DFT results

With vdW-DF, we obtain for a nanosheet of LaOBiS₂ (space group P4/nmm) (2L) an electron affinity of 4.49 eV. Calculations on the (11-20) surface of AlTaCSi (space group R3m) (4.5 Å film) with GGA-PBEsol yield a density of states within about 0.2 eV of the Fermi level of 0.353 states/eV per atom. Calculations on Sc₃AlGaN₅ (space group Imm2) with r²SCAN (remark: doubtful: the cell and its end members may not have kept one structure) yield an energy of mixing from Sc3Al2N5 and Sc3Ga2N5 in the Immm structure of 3.860 meV/atom. Calculations on a (100)-oriented surface of FeCoNi (space group Imm2) (6.2 Å thick film) with RPBE yield a net magnetic moment of 1.76 μB per atom. Calculations on a (101̄0)-oriented surface of TaMoN₂ (space group P3̄m1) (5.0 Å thick film) with GGA-PBEsol yield a work function of 4.67 eV. Calculations on a nanosheet of HfSSe (space group P3m1) (2L) with RPBE yield a calculated smallest direct gap of 1.616 eV. With r²SCAN, we obtain for Ga₄P₃As (space group Cm) a calculated widest gap near the Fermi level of 1.652 eV and a calculated gap between filled and empty levels of 1.652 eV. As measured, GaP0.75As0.25 (alloy, F-43m) has a band gap of 2.12 eV (300 K, indirect, single-crystal epitaxial film, optical measurement). With mBJ, we obtain for vysotskite (PdS) (space group P42/m) a calculated widest gap near the Fermi level of 0.257 eV and a calculated gap between filled and empty levels of 0.257 eV. Experimentally, it has a band gap of 1.6 eV. Calculations on CsK₃Ag₄Ti₂Te₈ (space group Amm2) with HSE06 yield a calculated band gap of 1.50 eV. With GGA-PBEsol, we obtain for the neutral nitrogen vacancy (V_{N}) (next to 2 Al and 4 Sc) in ScAlN₂ (space group P4/mmm) (cell size N_atoms = 32) a mean outward shift of the defect site's first shell of neighbours of 0.054 Å and a largest shift of a host atom of 0.110 Å. Calculations on GaAlP₂ (space group Cm) with GFN1-xTB (tight binding) yield a volume of 21.9 Å³ per atom. Calculations on a neutral C interstitial in TiNb2Al9 (space group C2/m) (36-atom cell, from the pure elements) with AM05 (remark: doubtful: it includes the strain energy of another functional's geometry) yield a formation energy of 0.92 eV. With HSE06@PBE, we obtain for a (010)-oriented surface of GeSnO₄ (space group Cmmm) (9.8 Å thick film) an electron affinity of 6.07 eV. With PBE+D3(BJ), we obtain for a nanosheet of NbMoS₄ (space group Pmma) (1L) a cleavage energy of 0.55 J/m². Calculations on a (010)-oriented surface of orthorhombic magnesium silicon nitride (space group Pna2₁) (6.5 Å thick film) with HSE06@PBE yield an electron affinity of 2.43 eV. With PBE+D3, we obtain for a nanosheet of AlB₃N₄ an electron affinity of 1.13 eV. With HSE06@PBE, we obtain for a (010)-oriented surface of In₂GaAl₂P₅ (space group Cm) (7.9 Å thick film) a calculated band gap of 2.11 eV. With GGA-PBE, we obtain for Ta₃Nb₂VN₆ (space group P31m) a calculated band gap of 0.00 eV. With SevenNet-0 (machine-learned potential), we obtain for RuNbO₄ (space group Cmmm) a volume of 11.6 Å³ per atom. With HSE06@PBE, we obtain for a (110)-oriented surface of zinc-blende aluminum arsenide (22.3 Å thick film) a calculated smallest direct gap of 2.225 eV. In the lab, bulk AlAs (F-43m) shows a smallest direct gap of 3.13 eV. With SevenNet-0+D3(BJ) (machine-learned potential), we obtain for Bi₃SbSe₂Te₄ (space group Cm) a volume of 31.2 Å³ per atom. Calculations on the (11-20) surface of GaInSb2 (space group P3m1) (8.8 Å film) with AM05 (remark: doubtful: it includes the strain energy of another functional's geometry) yield a surface energy of 0.32 J/m². Calculations on a (001)-oriented surface of cubic Mo₄GaS₈ (14.5 Å thick film) with LDA yield a density of states within about 0.2 eV of the Fermi level of 0.542 states/eV per atom and a largest spin moment on one atom of 0.001 μB. With HSE06@PBE, we obtain for a (0001)-oriented surface of corundum (aluminum oxide) (6.5 Å thick film) an ionization potential of 8.40 eV. With GGA-PBEsol, we obtain for lead replacing aluminum (Pb_{Al}) (site 2 of 3) in Ga₂Al₃P₄As (space group Cm) (1/9 substitution) (remark: doubtful) a net spin moment of the cell of 0.245 μB and a largest spin moment on one atom of 0.031 μB. With MACE-MPA-0 (machine-learned potential), we obtain for ZrN (space group P63/mmc) a formation energy of -1.41 eV per atom. In experiments on ZrN (Fm-3m), the formation enthalpy is -87 kcal/mol (298 K). Calculations on the (100) surface of Ga3As2Sb (space group C2) (18.5 Å film) with HSE06@PBE yield a calculated smallest direct gap of 1.209 eV. With GGA-PBEsol, we obtain for Y₆FeCu₃ (space group P6̄) a density of states within about 0.4 eV of the Fermi level of 1.130 states/eV per atom, a spin polarisation near the Fermi level of -5.00 %, a largest spin moment on one atom of 1.711 μB and an energy of mixing from Y3Cu2 and Y3Fe2 in the P63/m structure of 10.21 meV/atom. With GGA-PBE, we obtain for CoNi3Si8 (space group Cmmm) a lattice constant a of 7.654 Å, a lattice constant b of 10.80 Å and a lattice constant c of 3.825 Å. With GGA-PBEsol, we obtain for In₂GaAs₃ (space group I4̄m2) a lattice constant a of 4.204 Å, a lattice constant c of 17.88 Å, a density of 5.507 g/cm³, a mean distance to the nearest neighbour of 2.555 Å and a shortest distance between two atoms of 2.493 Å. Calculations on a (0001)-oriented surface of TaW₃ (space group R3̄m) (5.6 Å thick film) with r²SCAN yield a work function of 4.06 eV. With r²SCAN, we obtain for Bi₂ScAlO₆ (space group R3) (remark: doubtful: it includes the strain energy of another functional's geometry) a formation energy of -2.44 eV per atom.